First-principles data

Calculations on a N<sub>O</sub> center in theta-Al<sub>2</sub>O<sub>3</sub> (in its lowest form at each charge) with DD-r²SCAN (remark: the supercell may bias an open shell's anisotropy; not checked against measurements) yield a minimum principal component of the elastic dipole tensor for q = 0 (positive = expansive) of 0.9 eV, an intermediate eigenvalue of the elastic dipole tensor in charge state 0 (positive for lattice expansion) of 4.2 eV and a P<sub>1</sub> in the 0 charge state (elastic dipole principal values ordered P<sub>1</sub> ≥ P<sub>2</sub> ≥ P<sub>3</sub>, positive for dilatation of the crystal) of 4.9 eV.

With HSE06, we obtain for an O<sub>i</sub>-H<sub>i</sub> pair in cubic O<sub>3</sub>Y<sub>2</sub> [Ia-3, #206] (in its lowest form at each charge) (remark: not checked against measurements) a lowest principal value of the force dipole tensor at defect charge q = -1, Fermi level at the top of the valence band (positive when it dilates the crystal) of 5.0 eV, an intermediate principal value of the force dipole tensor (elastic dipole, positive for dilation of the crystal) in the -1 charge state, E<sub>F</sub> at the valence band top of 7.0 eV and a maximum eigenvalue of the elastic dipole tensor P<sub>ij</sub> for q = -1 and E<sub>F</sub> = E<sub>VBM</sub> (positive = expansive) of 14.7 eV.

With PBEsol, we obtain for a Mn<sub>i</sub> center in cubic diamond (C) (in the lowest form on its migration path) (remark: the same calculation in r2SCAN missed its lab check) a lowest principal value of the force dipole tensor at defect charge q = +1, Fermi level at the top of the valence band (positive when it dilates the crystal) of 27.8 eV, an intermediate principal value of the force dipole tensor (elastic dipole, positive for dilation of the crystal) in the +1 charge state, E<sub>F</sub> at the valence band top of 50.6 eV and a maximum eigenvalue of the elastic dipole tensor P<sub>ij</sub> for q = +1 and E<sub>F</sub> = E<sub>VBM</sub> (positive = expansive) of 50.6 eV.

Calculations on N on C's site next to a vacancy of Si in 4H-SiC [P63mc] (in its lowest form at each charge) with DD-r²SCAN (remark: not checked against measurements) yield a lowest principal value of the force dipole tensor at defect charge q = -1, Fermi level at the top of the valence band (positive when it dilates the crystal) of -3.6 eV, an intermediate principal value of the force dipole tensor (elastic dipole, positive for dilation of the crystal) in the -1 charge state, E<sub>F</sub> at the valence band top of -1.2 eV and a maximum eigenvalue of the elastic dipole tensor P<sub>ij</sub> for q = -1 and E<sub>F</sub> = E<sub>VBM</sub> (positive = expansive) of 5.4 eV.

Calculations on a H<sub>i</sub>-B<sub>Ga</sub> pair in zinc-blende AsGa [F-43m, #216] (in its lowest form at each charge) with r2SCAN yield a minimum principal component of the elastic dipole tensor for q = 0 (positive = expansive) of -6.9 eV, an intermediate eigenvalue of the elastic dipole tensor in charge state 0 (positive for lattice expansion) of -6.9 eV and a P<sub>1</sub> in the 0 charge state (elastic dipole principal values ordered P<sub>1</sub> ≥ P<sub>2</sub> ≥ P<sub>3</sub>, positive for dilatation of the crystal) of 4.8 eV.

With HSE06, we obtain for a Ga<sub>Si</sub>-B<sub>Si</sub> pair in diamond cubic Si (in its lowest form at each charge) (remark: the pair may not be bound) a lowest principal value of the force dipole tensor at defect charge q = -2, Fermi level at the top of the valence band (positive when it dilates the crystal) of -9.0 eV, an intermediate principal value of the force dipole tensor (elastic dipole, positive for dilation of the crystal) in the -2 charge state, E<sub>F</sub> at the valence band top of -9.0 eV and a maximum eigenvalue of the elastic dipole tensor P<sub>ij</sub> for q = -2 and E<sub>F</sub> = E<sub>VBM</sub> (positive = expansive) of -8.1 eV.

Calculations on a Pd<sub>Al</sub> center in wurtzite AlN [P6<sub>3</sub>mc, #186] (in its lowest form at each charge) with DD-r²SCAN (remark: not checked against measurements) yield a lowest principal value of the force dipole tensor at defect charge q = +1, Fermi level at the top of the valence band (positive when it dilates the crystal) of 7.0 eV, an intermediate principal value of the force dipole tensor (elastic dipole, positive for dilation of the crystal) in the +1 charge state, E<sub>F</sub> at the valence band top of 7.3 eV and a maximum eigenvalue of the elastic dipole tensor P<sub>ij</sub> for q = +1 and E<sub>F</sub> = E<sub>VBM</sub> (positive = expansive) of 7.3 eV.

Calculations on an O<sub>i</sub>-F<sub>i</sub> pair in diamond-cubic Ge [Fd-3m, #227] (in its lowest form at each charge) with DD-r²SCAN yield a lowest principal value of the force dipole tensor at defect charge q = -1, Fermi level at the top of the valence band (positive when it dilates the crystal) of 3.0 eV, an intermediate principal value of the force dipole tensor (elastic dipole, positive for dilation of the crystal) in the -1 charge state, E<sub>F</sub> at the valence band top of 4.1 eV and a maximum eigenvalue of the elastic dipole tensor P<sub>ij</sub> for q = -1 and E<sub>F</sub> = E<sub>VBM</sub> (positive = expansive) of 15.9 eV.

Calculations on Bi on La's site in hexagonal La2O3 [P-3m1] (in its lowest form at each charge) with HSE06 (remark: not checked against measurements) yield a minimum principal component of the elastic dipole tensor for q = 0 (positive = expansive) of -0.2 eV, an intermediate eigenvalue of the elastic dipole tensor in charge state 0 (positive for lattice expansion) of -0.2 eV and a P<sub>1</sub> in the 0 charge state (elastic dipole principal values ordered P<sub>1</sub> ≥ P<sub>2</sub> ≥ P<sub>3</sub>, positive for dilatation of the crystal) of 0.4 eV.

With r2SCAN, we obtain for a S<sub>O</sub> center in cubic MgO [Fm-3m, #225] (in its lowest form at each charge) (remark: not checked against measurements) a lowest principal value of the force dipole tensor at defect charge q = +2, Fermi level at the top of the valence band (positive when it dilates the crystal) of 12.2 eV, an intermediate principal value of the force dipole tensor (elastic dipole, positive for dilation of the crystal) in the +2 charge state, E<sub>F</sub> at the valence band top of 21.3 eV and a maximum eigenvalue of the elastic dipole tensor P<sub>ij</sub> for q = +2 and E<sub>F</sub> = E<sub>VBM</sub> (positive = expansive) of 33.4 eV.

With r2SCAN, we obtain for an Al<sub>Ga</sub> center in monoclinic Ga<sub>2</sub>O<sub>3</sub> (in its lowest form at each charge) (remark: not checked against measurements) a minimum principal component of the elastic dipole tensor for q = 0 (positive = expansive) of -4.4 eV, an intermediate eigenvalue of the elastic dipole tensor in charge state 0 (positive for lattice expansion) of -3.9 eV and a P<sub>1</sub> in the 0 charge state (elastic dipole principal values ordered P<sub>1</sub> ≥ P<sub>2</sub> ≥ P<sub>3</sub>, positive for dilatation of the crystal) of -3.3 eV.

Calculations on a S<sub>i</sub> center in orthorhombic HfO<sub>2</sub> [Pca2<sub>1</sub>, #29] (in the lowest form on its migration path) with PBEsol (remark: a rival form or path lies close; not checked against measurements) yield a lowest principal value of the force dipole tensor at defect charge q = +2, Fermi level at the top of the valence band (positive when it dilates the crystal) of 5.0 eV, an intermediate principal value of the force dipole tensor (elastic dipole, positive for dilation of the crystal) in the +2 charge state, E<sub>F</sub> at the valence band top of 17.6 eV and a maximum eigenvalue of the elastic dipole tensor P<sub>ij</sub> for q = +2 and E<sub>F</sub> = E<sub>VBM</sub> (positive = expansive) of 31.8 eV.

With HSE06, we obtain for a Si<sub>P</sub> center in zinc-blende InP (in its lowest form at each charge) a minimum principal component of the elastic dipole tensor for q = 0 (positive = expansive) of -1.1 eV, an intermediate eigenvalue of the elastic dipole tensor in charge state 0 (positive for lattice expansion) of 4.0 eV and a P<sub>1</sub> in the 0 charge state (elastic dipole principal values ordered P<sub>1</sub> ≥ P<sub>2</sub> ≥ P<sub>3</sub>, positive for dilatation of the crystal) of 4.0 eV.

Calculations on an Al<sub>Si</sub> center in alpha-quartz O<sub>2</sub>Si (in its lowest form at each charge) with DD-r²SCAN (remark: the supercell may bias an open shell's anisotropy; not checked against measurements) yield a minimum principal component of the elastic dipole tensor for q = 0 (positive = expansive) of 0.6 eV, an intermediate eigenvalue of the elastic dipole tensor in charge state 0 (positive for lattice expansion) of 1.6 eV and a P<sub>1</sub> in the 0 charge state (elastic dipole principal values ordered P<sub>1</sub> ≥ P<sub>2</sub> ≥ P<sub>3</sub>, positive for dilatation of the crystal) of 3.9 eV.

Calculations on a F<sub>i</sub> center in α-Ti (in the lowest form on its migration path) with r2SCAN (remark: the same calculation in PBEsol missed its lab check) yield a P<sub>min</sub>, lowest principal value of the elastic dipole tensor P<sub>ij</sub> (P > 0 for expansion) of 3.9 eV, a middle principal value of the elastic dipole tensor P<sub>ij</sub> (positive = expands the crystal) of 3.9 eV and a largest principal value of the elastic dipole tensor (positive for lattice expansion) of 5.7 eV.

Calculations on an Ag<sub>Sn</sub> center in rutile O<sub>2</sub>Sn (in its lowest form at each charge) with r2SCAN (remark: the supercell may bias an open shell's anisotropy; not checked against measurements) yield a minimum principal component of the elastic dipole tensor for q = 0 (positive = expansive) of -3.6 eV, an intermediate eigenvalue of the elastic dipole tensor in charge state 0 (positive for lattice expansion) of -1.2 eV and a P<sub>1</sub> in the 0 charge state (elastic dipole principal values ordered P<sub>1</sub> ≥ P<sub>2</sub> ≥ P<sub>3</sub>, positive for dilatation of the crystal) of 4.5 eV.

Calculations on Y on Hf's site in HfSiO4 [I41/amd] (in its lowest form at each charge) with DD-r²SCAN (remark: the supercell may bias an open shell's anisotropy; not checked against measurements) yield a minimum principal component of the elastic dipole tensor for q = 0 (positive = expansive) of 13.4 eV, an intermediate eigenvalue of the elastic dipole tensor in charge state 0 (positive for lattice expansion) of 15.4 eV and a P<sub>1</sub> in the 0 charge state (elastic dipole principal values ordered P<sub>1</sub> ≥ P<sub>2</sub> ≥ P<sub>3</sub>, positive for dilatation of the crystal) of 18.9 eV.

With PBEsol, we obtain for a V<sub>In</sub>-Sn<sub>In</sub> pair in bixbyite In<sub>2</sub>O<sub>3</sub> [Ia-3, #206] (in the lowest form on its migration path) (remark: a rival form or path lies close; not checked against measurements) a lowest principal value of the force dipole tensor at defect charge q = -2, Fermi level at the top of the valence band (positive when it dilates the crystal) of 0.1 eV, an intermediate principal value of the force dipole tensor (elastic dipole, positive for dilation of the crystal) in the -2 charge state, E<sub>F</sub> at the valence band top of 1.7 eV and a maximum eigenvalue of the elastic dipole tensor P<sub>ij</sub> for q = -2 and E<sub>F</sub> = E<sub>VBM</sub> (positive = expansive) of 6.4 eV.

Calculations on interstitial B in anatase TiO2 [I41/amd] (in the lowest form on its migration path) with PBEsol (remark: not checked against measurements) yield a lowest principal value of the force dipole tensor at defect charge q = +3, Fermi level at the top of the valence band (positive when it dilates the crystal) of 9.1 eV, an intermediate principal value of the force dipole tensor (elastic dipole, positive for dilation of the crystal) in the +3 charge state, E<sub>F</sub> at the valence band top of 10.6 eV and a maximum eigenvalue of the elastic dipole tensor P<sub>ij</sub> for q = +3 and E<sub>F</sub> = E<sub>VBM</sub> (positive = expansive) of 11.0 eV.

Calculations on a V<sub>Si</sub>-V<sub>N</sub> pair in beta-N<sub>4</sub>Si<sub>3</sub> (in its lowest form at each charge) with HSE06 (remark: the supercell may bias an open shell's anisotropy; not checked against measurements) yield a minimum principal component of the elastic dipole tensor for q = 0 (positive = expansive) of 5.1 eV, an intermediate eigenvalue of the elastic dipole tensor in charge state 0 (positive for lattice expansion) of 7.9 eV and a P<sub>1</sub> in the 0 charge state (elastic dipole principal values ordered P<sub>1</sub> ≥ P<sub>2</sub> ≥ P<sub>3</sub>, positive for dilatation of the crystal) of 15.9 eV.

With HSE06, we obtain for a H<sub>i</sub> center in wurtzite BeO [P6<sub>3</sub>mc, #186] (in its lowest form at each charge) (remark: not checked against measurements) a lowest principal value of the force dipole tensor at defect charge q = -1, Fermi level at the top of the valence band (positive when it dilates the crystal) of 8.4 eV, an intermediate principal value of the force dipole tensor (elastic dipole, positive for dilation of the crystal) in the -1 charge state, E<sub>F</sub> at the valence band top of 10.0 eV and a maximum eigenvalue of the elastic dipole tensor P<sub>ij</sub> for q = -1 and E<sub>F</sub> = E<sub>VBM</sub> (positive = expansive) of 10.0 eV.

With DD-r²SCAN, we obtain for interstitial Pt in wurtzite GaN [P63mc] (in its lowest form at each charge) (remark: not checked against measurements) a lowest principal value of the force dipole tensor at defect charge q = +1, Fermi level at the top of the valence band (positive when it dilates the crystal) of 24.9 eV, an intermediate principal value of the force dipole tensor (elastic dipole, positive for dilation of the crystal) in the +1 charge state, E<sub>F</sub> at the valence band top of 29.7 eV and a maximum eigenvalue of the elastic dipole tensor P<sub>ij</sub> for q = +1 and E<sub>F</sub> = E<sub>VBM</sub> (positive = expansive) of 32.2 eV.

With DD-r²SCAN, we obtain for an Ag<sub>Hf</sub> center in monoclinic ordered Hf<sub>0.5</sub>Zr<sub>0.5</sub>O<sub>2</sub> [Pc, #7] (an ordered alloy, in its lowest form at each charge) (remark: not checked against measurements) a lowest principal value of the force dipole tensor at defect charge q = -1, Fermi level at the top of the valence band (positive when it dilates the crystal) of -5.8 eV, an intermediate principal value of the force dipole tensor (elastic dipole, positive for dilation of the crystal) in the -1 charge state, E<sub>F</sub> at the valence band top of 0.3 eV and a maximum eigenvalue of the elastic dipole tensor P<sub>ij</sub> for q = -1 and E<sub>F</sub> = E<sub>VBM</sub> (positive = expansive) of 9.8 eV.

Calculations on a V<sub>Ti</sub>-Nb<sub>Ti</sub> pair in C54 Si<sub>2</sub>Ti (in the lowest form on its migration path) with RPBE (remark: a rival form or path lies close; not checked against measurements) yield a P<sub>min</sub>, lowest principal value of the elastic dipole tensor P<sub>ij</sub> (P > 0 for expansion) of -3.7 eV, a middle principal value of the elastic dipole tensor P<sub>ij</sub> (positive = expands the crystal) of -1.1 eV and a largest principal value of the elastic dipole tensor (positive for lattice expansion) of -0.9 eV.